First-principles data

rev-vdW-DF2 predicts that the reaction CH3CH2OH* → CH3CH2O* + H* on Mo(110) precovered with 2.7 CH2CHCH2 per nm² (1.12 nm² cell) has a O-H distance in the transition state (breaking bond) of 1.17 Å, a magnitude of the transition state's imaginary frequency (rigid slab) of 910 cm-1, a net Bader charge on the adsorbate in the transition state of -0.37 e and a zero-point correction to the forward barrier of -0.17 eV.

rev-vdW-DF2 predicts that the reaction H2O* → OH* + H* on Ru(0001) precovered with 6.9 CH3 per nm² (1.02 nm² cell) has a O-H distance in the transition state (breaking bond) of 1.42 Å, a magnitude of the transition state's imaginary frequency (rigid slab) of 1141 cm-1, a net Bader charge on the adsorbate in the transition state of -0.39 e and a zero-point correction to the forward barrier of -0.20 eV.

rev-vdW-DF2 gives the elementary step CHOH* → HCO* + H* at the Si/Ti-terminated (0001) surface of Ti₅Si₃ (remark: the program warned about an electronic state) a O-H distance in the transition state (breaking bond) of 1.26 Å, a magnitude of the transition state's imaginary frequency (rigid slab) of 1285 cm-1, a net Bader charge on the adsorbate in the transition state of -1.07 e and a zero-point correction to the forward barrier of -0.18 eV.